Computed values

compound & case & method & remark & quadrupole coupling C_Q of ¹⁷O [MHz] \\
\hline
Ga$_2$O$_3$ (amorphous) & O atom (bonded to 3 Ga at 1.89 to 2.07 Å), pristine, quenched model 6 & r2SCAN with semicore states & such values missed their lab check; a learned potential made the glass & 4.48 \\